crystal & symmetry & system & method & remark & result \\
\hline
a-GaZnO (Ga:Zn = 1:5) & - & Zn atom (with a share of the trapped electrons; neighbours O at 1.94, 2.00 and 2.16 Å; nearest metal Zn at 2.54 Å; 3.7 Å from the defect) at interstitial H (charge -1; as a hydroxyl; nearest metals Zn at 2.4 Å, Zn at 2.4 Å, Zn at 2.6 Å, Zn at 2.6 Å and Zn at 3.3 Å) & HSE06 ΔSCF on r2SCAN geometries & not checked against measurements; a learned potential made the glass; it may ionize in a larger cell; metals trap two of the electrons, and in HSE06 such forms are almost never as stable as charge +1; includes a lasting rearrangement of the glass; without the cell's charged background, about 0.2 eV higher per unit of positive charge & core-level Zn 2p binding-energy shift (relative to its element's mean in the defect-free film) -0.19 eV \\
Hf(OEt)4 adsorbed on amorphous Al2O3 with 7.2 OH per nm² & - & adsorbed without dissociation, 0.45/nm² & ωB97M-V//r2SCAN+rVV10 & not checked against measurements; one small patch, and a learned potential made the glass; counts from the monomer, though the vapour can be largely dimers; the surface is metastable, as it has a lower form; a bond of the surface opens & adsorption energy (negative if bound) -2.95 eV \\
H/Si(100)-(2×1) at one H per dimer atom & - & reaction Si-H* + SiH4 → Si-SiH3* + H2, lateral cell area 1.18 nm², under 10 Pa of gas & transition-state theory on ωB97M-V//r2SCAN+rVV10 & r2SCAN+rVV10 missed its lab check on sticking probabilities; with estimated vibrations & log10 of the net rate per site in s⁻¹, ignoring competing reactions (150 °C) -28.9; log10 of the net rate per site in s⁻¹, ignoring competing reactions (250 °C) -22.9; log10 of the net rate per site in s⁻¹, ignoring competing reactions (350 °C) -18.9; log10 of the net rate per site in s⁻¹, ignoring competing reactions (450 °C) -15.9 \\
gas-phase dissociative ionization e⁻ + ZnMeI → ZnMe + I⁺ + 2 e⁻ & - & - & r2SCAN-D4//ωB97X-D3(BJ) & not checked against measurements & thermochemical threshold energy at 0 K 13.84 eV \\
CCHOH adsorbed on Ru(0001) & - & - & RPBE//rev-vdW-DF2 & the same calculation in rev-vdW-DF2 missed its lab check & formation energy (against CH4(g), H2O(g) and H2(g)) 2.81 eV \\
Si2N2O & Cmc21 & Fe on Si's site, charge -2, spin 2, about C1 symmetry & HSE06 & - & net spin on all the Fe atoms 3.62 electrons; net spin on all the N atoms 0.21 electrons; net spin on all the O atoms 0.10 electrons; net spin on all the Si atoms 0.07 electrons \\
hexagonal La2O3 & P-3m1 & vanadium (V, which isn't a vacancy) on La's site, in its lowest form at each charge & HSE06 & the supercell may bias an open shell's anisotropy; not checked against measurements & change in formation energy at a hydrostatic volume change of -1.5% (charge +1, Fermi level at the valence band top) -8 meV; change in formation energy at a hydrostatic volume change of +1.5% (charge +1, Fermi level at the valence band top) -12 meV; change in formation energy at -2% biaxial strain in the (001) plane (charge +1, Fermi level at the valence band top) -372 meV; change in formation energy at +2% biaxial strain in the (001) plane (charge +1, Fermi level at the valence band top) 324 meV; change in formation energy at -1% strain under uniaxial stress along [100] in the most favourable orientation (charge +1, Fermi level at the valence band top) -4 meV; change in formation energy at +1% strain under uniaxial stress along [100] in the most favourable orientation (charge +1, Fermi level at the valence band top) 31 meV \\
C-type yttrium sesquioxide & - & Y monovacancy, charge +1, spin 1, on the Y site with 6 O at a mean 2.28 Å, about C1 symmetry, nucleus: O with 3 Y at 2.15 to 2.26 Å, 3.29 Å from the atom with the most spin & r2SCAN on HSE06 geometries & the state is in doubt & quadrupole coupling eQVzz/h of ¹⁷O -0.97 MHz; net spin on the atom (in its Voronoi cell) 0.047 electrons \\
Ni in place of Al at the NiAl(110) / 3C-SiC(111) (Si-terminated) coincidence interface & - & 1.16 nm² per antisite atom, 10:14 surface unit cells, rotation angle 10.9°, misfit strains of 1.4% and -0.6% taken up by SiC & PBEsol & not checked against measurements; an idealized interface, with no sites tried inside the SiC & segregation energy from a substitutional site in bulk NiAl (negative if bound) (most stable site) -0.36 eV \\
Gd-doped zinc-blende Al$_{0.83}$Sc$_{0.17}$N (16.7% of cations replaced) & - & 0 GPa, Al$_{32}$Sc$_8$Gd$_8$N$_{48}$ quasirandom supercell, single configuration & r2SCAN+rVV10 & - & mean Bader charge of Al 2.48 e; mean Bader charge of Sc 1.85 e; mean Bader charge of Gd 1.83 e; mean Bader charge of N -2.27 e \\
gaseous Ti(C9H7)(NMe2)Cl2 (C9H7 has SMILES c1cc[c-]2cccc2c1) & - & from the crystal with space group P212121, 4 formula units per primitive cell & rev-vdW-DF2 & - & dipole moment 3.74 D; mean Ti-Cl bond length 2.264 Å; mean Ti-N bond length 1.891 Å; mean Ti-C bond length 2.393 Å \\
amorphous HfF4 & - & ligand transfer F* + HCl → Cl* + HF, which hands Cl to a top Hf atom (originally bonded to 6 F), 1.39 nm² cell & r2SCAN+rVV10 & not checked against measurements; one site of one small amorphous model & adsorption energy before reaction (negative if bound) -0.58 eV; reaction energy (from the separated reactants to the separated products) 0.19 eV; reaction energy (from the separated reactants to the adsorbed products, before desorption) -0.46 eV; desorption energy of the gaseous product 0.64 eV \\